cubic Ca₃AlO (space group Pm3̄m)
functional: DFT (LDA)
density of states within about 0.4 eV of the Fermi level: 0.587 states/eV per atom

CaIrO3 (space group Cmcm), S substituting for O (4-fold site), 1 in 18
functional: DFT-r2SCAN
density of states within about 0.4 eV of the Fermi level: 0.504 states/eV per atom

tetragonal Fe₆CoNi₃ (space group P4mm), platinum substituting for nickel (Pt(Ni)) (site 3 of 3), 16.7% Pt doping
functional: r²SCAN+rVV10
density of states within about 0.4 eV of the Fermi level: 0.741 states/eV per atom
spin polarisation near the Fermi level: -62.76 %
net spin moment of the cell: 41.5 μB
largest spin moment on one atom: 3.023 μB

Ti7AlO12 (space group P1)
functional: DFT-PBEsol
density of states within about 0.4 eV of the Fermi level: 0.567 states/eV per atom
spin polarisation near the Fermi level: 15.64 %
largest spin moment on one atom: 0.554 μB

orthorhombic Ag₆Cu₅Al (space group Amm2), neutral copper vacancy (V(Cu)) (next to 4 Ag and 8 Cu), simulation box of 36 atoms
functional: DFT-r2SCAN
density of states within about 0.4 eV of the Fermi level: 0.297 states/eV per atom

monoclinic PdCuTe₄ (space group P2/m)
functional: DFT-PBEsol
remark: doubtful: this method may have relaxed the cell to another structure than the given one
density of states within about 0.4 eV of the Fermi level: 0.557 states/eV per atom

Ta5MoN6 (space group P-6), neutral N vacancy, 36-atom cell
functional: DFT-HSE06
density of states within about 0.4 eV of the Fermi level: 0.177 states/eV per atom

hexagonal NbIr₃ (space group P6₃/mmc)
functional: AM05
density of states within about 0.4 eV of the Fermi level: 0.415 states/eV per atom

hexagonal Ca₅Mg (space group P6̄m2)
functional: r²SCAN+D3(BJ)
density of states within about 0.4 eV of the Fermi level: 1.109 states/eV per atom

monoclinic HfZrTa₂Se₈ (space group Cm), vanadium substituting for tantalum (site 2 of 2), 1 of 4 replaced
functional: rVV10
density of states within about 0.4 eV of the Fermi level: 0.407 states/eV per atom
spin polarisation near the Fermi level: 26.19 %
net spin moment of the cell: 2.158 μB
largest spin moment on one atom: 1.742 μB

Zr2InN (space group P63/mmc)
functional: r²SCAN+D3(BJ)
density of states within about 0.4 eV of the Fermi level: 0.381 states/eV per atom

HfTiN2 (space group I41/amd), neutral Ti vacancy, 32-atom cell
functional: DFT-r2SCAN
density of states within about 0.4 eV of the Fermi level: 0.344 states/eV per atom